Computed values

Crystal  System  Method  Remark  Result
interstitial Si near the interface of HfO2/SiO2 on Si(001)  2.6 Å into the amorphous SiO2 from interface 1, the upper (001) face of Si against SiO2, bonded to 2 O at charge +2, bonded to 1 O + 2 Si at charge -2  HSE06 hybrid DFT  one site in one model; one charge is only metastable; includes a wider rearrangement of the stack; the defect moves or rebonds away from this site; this method missed its lab check  trap energy E_T − E_V for the +1/0 transition, referenced to the Si valence band -0.59 eV; E_CBM(Si) − ε(+1/0) 1.72 eV; (+1/0) charge transition level above the a-SiO2 VBM 3.18 eV; (+1/0) charge transition level below the CBM of amorphous SiO2 4.30 eV; (+1/0) charge transition level above the a-HfO2 VBM 2.61 eV; (+1/0) charge transition level below the CBM of amorphous HfO2 2.95 eV
gaseous BEt3  name: triethylborane  binary-encounter-Bethe (BEB) theory on G0W0 levels//ωB97X-D3(BJ)  not checked against measurements  electron-impact ionization rate constant (Maxwellian EEDF, T_e = 2 eV) 3.5e-16 m³/s; electron-impact ionization rate constant (Maxwellian EEDF, T_e = 3 eV) 3.4e-15 m³/s; electron-impact ionization rate constant (Maxwellian EEDF, T_e = 5 eV) 2.5e-14 m³/s; electron-impact ionization rate constant (Maxwellian EEDF, T_e = 10 eV) 1.4e-13 m³/s